- Si4O5N2 on a Si(001) substrate, Si dangling bond (backed by three Si, a centre of the Pb family) with As in place of the Si near the interface, distance from interface 1 into the Si: 0.9 Å: HISS (remark: one site in one model; not checked against measurements) passivation reaction energy (negative if exothermic) exchanging atoms with grey As and Si (Fermi level at mid-gap of Si) -1.27 eV
- substitutional As at the Si dangling-bond site (three N neighbours) near the interface between Si3N4 and the polar faces of Al0.25Ga0.75N, 1.0 Å inside the a-Si3N4 layer, measured from interface 2 with the N-face (000-1) of Al0.25Ga0.75N: HSE06 (remark: one site in one model; not checked against measurements) passivation reaction energy (negative if exothermic) exchanging atoms with grey As and Si (Fermi level at mid-gap of Al0.25Ga0.75N) 2.47 eV